compound	symmetry	system	functional	remark	ΔE_sub [eV]
In2GaSb3	C2/m	zinc atom occupying a gallium lattice site, sublattice concentration 1/4	LDA	doubtful: it includes the strain energy of another functional's geometry	0.25
spinel ZnGa2O4	-	arsenic atom occupying a gallium lattice site, sublattice concentration 1/8	r2SCAN+D3(BJ)	-	4.23
SnGa4S7	Pc	chlorine atom occupying a sulfur lattice site (site 4 of 7), sublattice concentration 1/14	HSE06	doubtful: it includes the strain energy of another functional's geometry	1.61
ilmenite MgTiO3	-	lutetium atom occupying a magnesium lattice site, sublattice concentration 1/8	SevenNet-0+D3(BJ) (machine-learned potential)	-	-1.82
Y2GaTe	R-3m	lutetium atom occupying an yttrium lattice site, sublattice concentration 1/14	OFR2	doubtful: it includes the strain energy of another functional's geometry	0.33
V3Cr2	I4/mmm	iron atom occupying a chromium lattice site, sublattice concentration 1/10	PBEsol	-	-0.81
La2TiIr3Si4	C222	arsenic atom occupying a silicon lattice site (site 2 of 3), sublattice concentration 1/12	vdW-DF2	-	0.50
LaNi2In	P63/mmc	strontium atom occupying a lanthanum lattice site, sublattice concentration 1/8	r2SCAN	doubtful	0.75
Ca2Ru3CoB4	P-4m2	copper atom occupying a ruthenium lattice site (site 3 of 3), sublattice concentration 1/12	PBEsol	-	0.14
CoCuAl4	P3m1	silicon atom occupying an aluminum lattice site (next to 9 Al and 3 Cu), sublattice concentration 1/16	MACE-MPA-0 (machine-learned potential)	-	0.37
WN2	Fd-3m	Mo substituting for W, 1 in 8	r2SCAN	doubtful	0.60
Sr2Rh5Sb4	Fmmm	tin atom occupying an antimony lattice site, sublattice concentration 1/12	r2SCAN+SOC	doubtful: it includes the strain energy of another functional's geometry	0.01